bare Ru(0001) surface, ordered monolayer of the amine C6H7N (R-NH2 → RNH2*, R = phenyl) | rev-vdW-DF2 (remark: not checked against measurements; a small difference, which magnifies errors) | reaction energy ΔE$_r$ per molecule inserted into the monolayer (from 3.17 to 3.97 molecules/nm², negative if downhill): -0.8 eV